formula; system; theory; remark; energy change on moving Ga from the film's middle to the site, negative if favorable [eV per Ga]
free-standing slab model of the anatase (I41/amd) TiO2 (101) surface containing 6 cation layers; 2×1 cell, bare, doped with 2 Ga for Ti and 1 O vacancy per 39 Å² cell, dopants in the outermost cation layer; one-shot HSE06 on r²SCAN+rVV10 orbitals and geometries; the same calculation in r2SCAN+rVV10 missed its lab check; -0.238